Calculated properties

According to PBEsol ΔSCF on r2SCAN geometries, a Hf atom (bonded to 6 O at 2.00 to 2.28 Å; 2.1 Å from the defect's centre; 2.8 Å into the orthorhombic Hf0.5Zr0.5O2 from the electrode's outer plane that the polarization points towards) at an O vacancy (3.9 Å into the orthorhombic Hf0.5Zr0.5O2 from the electrode's outer plane that the polarization points towards) in a stack of TiN(111)/o-Hf<sub>0.5</sub>Zr<sub>0.5</sub>O<sub>2</sub>/TiN(111) capacitor with 5.6 excess O atoms/nm² (remark: atoms' shifts narrowly missed their lab check; one small model of the interface; the oxide has a head-to-head domain wall; without the defect, a final state screened by an electron from the metal, up to 1 eV under the poorly screened one; a final state screened by an electron from the metal, up to 1 eV under the poorly screened one; the frozen core made Hf's shifts 21% too large in test molecules) has a change in the same atom's Hf 4f binding energy on introducing the defect of -0.56 eV, an initial-state component of the Hf 4f CLS vs. the same atom in the defect-free cell of -0.33 eV and a final-state contribution to the Hf 4f core-level shift relative to the same atom without the defect of -0.23 eV.
At the HSE06 on r2SCAN geometries level, 3C-SiC (F-43m) with V on 3.12% of the C sites (1.5×10²¹ cm⁻³) (periodic array of neutral dopants, at the undoped r2SCAN lattice, site symmetry 3m, no spin-orbit coupling) (remark: not checked against measurements; one dopant per cell can't show mixed charge states) shows a free carriers per dopant in the host bands of 0.00.
At the harmonic transition-state theory on optB88-vdW//rev-vdW-DF2 level, the reaction Zn(C2H5)2Cl* → Zn(C2H5)Cl* + C2H5* on W(110) (remark: the same calculation in rev-vdW-DF2 missed its lab check on barriers; a bond is so stretched that an adsorbate may be little more than its pieces; the path may not begin at the reactant's pose; a reactant or product has no intact minimum; further bonds break past the saddle) shows a log10(k<sub>f</sub>/s⁻¹) at 200 °C of 12.0, a log10(k<sub>f</sub>/s⁻¹) at 300 °C of 12.0 and a log10(k<sub>f</sub>/s⁻¹) at 400 °C of 12.0.
At the DFT-r2SCAN level, copper on the aluminum sublattice at the Al-core 90° Shockley partial dislocation in aluminum arsenide (F-43m, no. 216) (Burgers vector 1/6⟨112⟩, line along ⟨110⟩, glide plane (111), core structure: glide set, with the double-period reconstruction, one defect per 16.1 Å of line) shows a d<sub>min</sub>(Cu–X) in bulk, X = any neighboring atom, charge state -1 of 2.40 Å, a Löwdin charge of Cu in the bulk, charge state -1 of 0.82 e and a local magnetic moment of Cu in the bulk host, charge state -1 (Hirshfeld partitioning) of 0.30 μ_B.
At the harmonic transition-state theory on optB88-vdW//rev-vdW-DF2 level, the dissociation of adsorbed Co(CH<sub>2</sub>CHCH<sub>2</sub>)(CO)<sub>3</sub> into adsorbed Co(CH<sub>2</sub>CHCH<sub>2</sub>)(CO)<sub>2</sub> and CO on the Co/Si-terminated CoSi(100) surface bearing 6.4 Cl atoms per nm² (1.56 nm² surface supercell) (remark: the same calculation in rev-vdW-DF2 missed its lab check on clean surfaces' barriers; the surface itself rearranges; the layer rearranges into a higher form than its reference, and a lower one may exist; the barrier may be too high, as the path starts above the reactants' lowest state; the saddle has no imaginary mode on a rigid slab; may be too fast, as any rise to the separated fragments isn't counted) shows a log10(k<sub>f</sub>/s⁻¹) at 200 °C of 2.7, a log10(k<sub>f</sub>/s⁻¹) at 300 °C of 4.5 and a log10(k<sub>f</sub>/s⁻¹) at 400 °C of 5.8.
According to RPBE//r2SCAN+rVV10, the reaction N-H* + VO(OiPr)3 → N-VO(OiPr)2* + iPrOH (first ligand exchange) on β-Si<sub>3</sub>N<sub>4</sub>(0001) substrate with reactive-site densities of 6.0 NH<sub>2</sub>/nm² and 6.0 NH/nm² (surface cell area 1.50 nm²) (remark: not checked against measurements) has an energy of adsorption before reaction, with negative values for bound states of 0.33 eV, an energy of the separated products relative to the separated reactants of 0.60 eV, a product-complex energy relative to the separated reactants (products adsorbed, not yet desorbed) of 0.83 eV and an E<sub>des</sub> (product) of -0.24 eV.
At the PBEsol on HSE06 geometries level, a substitutional vanadium dopant in cubic diamond (carbon) (charge -1, spin 1, about Td symmetry, nucleus: C with 4 C at 1.53 to 1.55 Å, 4.38 Å from the atom with the most spin, mean of 12 alike) shows an A<sub>iso</sub>(¹³C) of 1.63 MHz, a ¹³C anisotropic hyperfine parameter b (A∥ = a + 2b) of 0.22 MHz and an atomic spin population (Voronoi partitioning) of 0.001 electrons.
At the RPBE//r2SCAN+rVV10 level, the reaction Cl* + H* → HCl(g) (recombinative desorption) at two top atoms that face each other across a trough (In-Cl and Sb-H) on otherwise clean InSb(110) (1.80 nm² cell) (remark: not checked against measurements) shows a reaction energy to the separated products of 0.34 eV, an energy change of reaction up to the adsorbed products of 0.28 eV and an E<sub>des</sub> (product) of 0.05 eV.
At the BEEF-vdW + harmonic transition-state theory on rescaled rev-vdW-DF2 geometries and vibrations level, inward diffusion of S at the Si-terminated hexagonal MoSi2(10-11) surface (1.4 S atoms/nm², from its most stable site on the surface to that up to 2.15 Å deep) (remark: not checked against measurements; the saddle leads to a state with a displaced host atom) shows a base-10 logarithm of the rate constant in s⁻¹ at 200 °C of -45.5, a base-10 logarithm of the rate constant in s⁻¹ at 300 °C of -35.4 and a base-10 logarithm of the rate constant in s⁻¹ at 400 °C of -28.2.
At the r2SCAN-D4/SMD//B3LYP-D4 level, the aqueous cleavage of the Si-N bond of SiF3-N(SiH3)2 (a cluster model of silicon nitride) by water (4 further explicit waters, in pure water, associative path) (remark: this method missed its lab check; no saddle was found, so a constrained structure stands in for it) shows a Gibbs free energy of the first transition state (Si-O bond formation) relative to the separated reactants at 25 °C of 30.7 kJ/mol.
At the DFT-r2SCAN level, CdTe (F-43m) at a substitutional I doping level of 4.5×10²⁰ cm⁻³ (Te-site dopant fraction x = 3.12%) (regular array of uncharged dopant atoms, r2SCAN+rVV10-optimized cell of the undoped host, spin-orbit effects omitted) (remark: not checked against measurements) shows an energy shift of the top of the valence band on doping, with the cores of the host atoms lined up of -0.055 eV, a remaining spectral weight at the top of the valence band of 98 %, an iodine character of the valence band edge of 0.8 %, a CBM shift upon doping, with host-core alignment of -0.051 eV, an unfolded spectral weight of the conduction band minimum of 100 % and a percentage contribution of iodine to the conduction band minimum (CBM) of 0.9 %.
At the r2SCAN on HSE06 geometries level, F on O's site next to Nb on Hf's site in monoclinic HfO2 (P21/c) (charge +1, spin 1/2, on the O site with 3 Hf at a mean 2.08 Å, about C1 symmetry, nucleus: O with 1 Nb at 2.08 Å and 3 Hf at 2.17 to 2.28 Å, 2.08 Å from the atom with the most spin) (remark: in a test radical the isotropic part was over 25% off the all-electron value) shows an isotropic ¹⁷O HFCC of -1.76 MHz and an A<sub>dip</sub>(¹⁷O) (A∥ = A<sub>iso</sub> + 2A_dip) of -4.01 MHz.